Cu$_{2}$HfTeSe$_{2}$ [C2/m] was studied in r²SCAN, where its minimum Cu–Se interatomic distance equals 2.40 Å, its minimum Cu–Te interatomic distance equals 2.55 Å and its minimum Hf–Se interatomic distance equals 2.64 Å.
La$_{8}$As$_{3}$PTe$_{4}$ [R$\bar{3}$m] was studied in r2SCAN+rVV10, where its minimum La–P interatomic distance equals 3.00 Å, its minimum La–As interatomic distance equals 3.04 Å and its minimum La–Te interatomic distance equals 3.27 Å.
Within r2SCAN+rVV10, SnIr$_{2}$Te$_{6}$ [C2/m] is found to have a minimum Ir–Te interatomic distance of 2.66 Å and a minimum Sn–Te interatomic distance of 2.93 Å.
ScZrIrPd [F$\bar{4}$3m] was studied in r²SCAN, where its minimum Sc–Ir interatomic distance equals 2.84 Å, its minimum Zr–Ir interatomic distance equals 2.84 Å and its minimum Zr–Pd interatomic distance equals 2.84 Å.
Within r²SCAN, Y$_{6}$Rh$_{2}$Ga [Immm] is found to have a Rh–Rh nearest-neighbor distance of 2.64 Å, a minimum Y–Rh interatomic distance of 2.71 Å and a minimum Y–Ga interatomic distance of 3.07 Å.
Ba$_{2}$PbF$_{8}$ [Cm] was studied in r²SCAN, where its minimum Pb–F interatomic distance equals 2.08 Å and its minimum Ba–F interatomic distance equals 2.62 Å.
YCuSnS3 [Ama2, orthorhombic] was studied in r²SCAN, where its minimum Cu–S interatomic distance equals 2.33 Å, its minimum Sn–S interatomic distance equals 2.68 Å and its minimum Y–S interatomic distance equals 2.73 Å.
GdAuSe2 [P-421m] was studied in r²SCAN, where its minimum Au–Se interatomic distance equals 2.71 Å and its minimum Gd–Se interatomic distance equals 2.83 Å.
Within r2SCAN+rVV10, C$_{6}$H$_{16}$Cl$_{6}$HfN$_{2}$S$_{2}$ [P2$_{1}$/c] is found to have a minimum H–C interatomic distance of 1.09 Å, a minimum N–C interatomic distance of 1.29 Å, a minimum H–S interatomic distance of 1.36 Å, a minimum H–Cl interatomic distance of 2.33 Å and a minimum Hf–Cl interatomic distance of 2.45 Å.
Within r2SCAN+rVV10, KZnNpS$_{3}$ [Cmcm] is found to have a minimum Zn–S interatomic distance of 2.29 Å, a minimum Np–S interatomic distance of 2.80 Å and a minimum K–S interatomic distance of 3.21 Å.
Within r²SCAN, Au4SnBi [F-43m] is found to have an Au–Au nearest-neighbor distance of 2.82 Å, a minimum Au–Bi interatomic distance of 3.31 Å and a minimum Au–Sn interatomic distance of 3.31 Å.
TaCrPt$_{14}$ [P4/mmm] was studied in r²SCAN, where its minimum Cr–Pt interatomic distance equals 2.74 Å, its Pt–Pt nearest-neighbor distance equals 2.74 Å and its minimum Ta–Pt interatomic distance equals 2.74 Å.
Within r²SCAN, Cr4Rh2Ir3 [C2/m] is found to have an Ir–Ir nearest-neighbor distance of 2.61 Å, a minimum Cr–Ir interatomic distance of 2.64 Å and a minimum Cr–Rh interatomic distance of 2.65 Å.
Ba2SrFeO6 [Fm-3m] was studied in r2SCAN+U, where its minimum Fe–O interatomic distance equals 1.84 Å, its minimum Sr–O interatomic distance equals 2.37 Å and its minimum Ba–O interatomic distance equals 2.99 Å.
RbCe2Br7 [Cmmm] was studied in r2SCAN+U, where its minimum Ce–Br interatomic distance equals 2.91 Å and its minimum Rb–Br interatomic distance equals 3.94 Å.
GaTi$_{4}$Se$_{8}$ [R$\bar{3}$m] was studied in r²SCAN, where its minimum Ti–Se interatomic distance equals 2.56 Å and its minimum Ga–Se interatomic distance equals 2.77 Å.
LiPrGe2 [Pnma] was studied in r²SCAN, where its Ge–Ge nearest-neighbor distance equals 2.52 Å, its minimum Li–Ge interatomic distance equals 2.59 Å and its minimum Pr–Ge interatomic distance equals 3.11 Å.
Mg$_{2}$MnSnO$_{6}$ [R3] was studied in r2SCAN+U, where its minimum Mn–O interatomic distance equals 1.90 Å, its minimum Mg–O interatomic distance equals 2.01 Å and its minimum Sn–O interatomic distance equals 2.02 Å.
CHN$_{5}$O$_{2}$ [P2$_{1}$] was studied in r2SCAN+rVV10, where its minimum H–N interatomic distance equals 1.02 Å, its minimum O–N interatomic distance equals 1.21 Å, its N–N nearest-neighbor distance equals 1.31 Å and its minimum C–N interatomic distance equals 1.32 Å.
K$_{5}$BaI$_{6}$ [C2/m] was studied in r2SCAN+rVV10, where its minimum Ba–I interatomic distance equals 3.50 Å and its minimum K–I interatomic distance equals 3.50 Å.
K2PbMnI6 [R-3, rhombohedral] was studied in r2SCAN+U+rVV10, where its minimum Mn–I interatomic distance equals 2.92 Å, its minimum Pb–I interatomic distance equals 3.21 Å and its minimum K–I interatomic distance equals 3.46 Å.
Y$_{3}$P$_{2}$Se [Immm] was studied in r²SCAN, where its minimum Y–P interatomic distance equals 2.79 Å and its minimum Y–Se interatomic distance equals 2.85 Å.
BaGe$_{5}$ [Imma] was studied in r²SCAN, where its Ge–Ge nearest-neighbor distance equals 2.57 Å and its minimum Ba–Ge interatomic distance equals 3.37 Å.
Cs$_{3}$WH$_{8}$ [I$\bar{4}$2m] was studied in r²SCAN, where its minimum W–H interatomic distance equals 1.76 Å and its minimum Cs–H interatomic distance equals 2.95 Å.
La$_{6}$GeSb$_{2}$Te$_{3}$ [C2/m] was studied in r2SCAN+rVV10, where its minimum La–Ge interatomic distance equals 3.06 Å, its minimum La–Sb interatomic distance equals 3.20 Å and its minimum La–Te interatomic distance equals 3.25 Å.
NiRhIr2 [Pmm2] was studied in r²SCAN, where its minimum Rh–Ir interatomic distance equals 2.58 Å and its minimum Ni–Ir interatomic distance equals 2.62 Å.
V3W3Si2 [R32] was studied in r²SCAN, where its minimum V–W interatomic distance equals 2.39 Å and its minimum V–Si interatomic distance equals 2.64 Å.
Ba$_{2}$RuPtGa$_{6}$ [R$\bar{3}$m] was studied in r²SCAN, where its minimum Ru–Ga interatomic distance equals 2.43 Å, its minimum Pt–Ga interatomic distance equals 2.54 Å and its minimum Ba–Ga interatomic distance equals 3.50 Å.
Within r²SCAN, Zr$_{3}$TaN$_{2}$ [Cmcm] is found to have a minimum Ta–N interatomic distance of 2.14 Å and a minimum Zr–N interatomic distance of 2.24 Å.
V$_{2}$RuGa [F$\bar{4}$3m] was studied in r²SCAN, where its minimum V–Ga interatomic distance equals 2.61 Å, its minimum V–Ru interatomic distance equals 2.61 Å and its V–V nearest-neighbor distance equals 2.61 Å.
Y$_{6}$MnAs$_{2}$ [P$\bar{6}$2m] was studied in r2SCAN+rVV10, where its minimum Y–Mn interatomic distance equals 2.90 Å and its minimum Y–As interatomic distance equals 3.00 Å.
LiFe$_{6}$Ge$_{6}$ [P6/mmm] was studied in r²SCAN, where its minimum Fe–Ge interatomic distance equals 2.48 Å, its Ge–Ge nearest-neighbor distance equals 2.56 Å and its minimum Li–Ge interatomic distance equals 2.75 Å.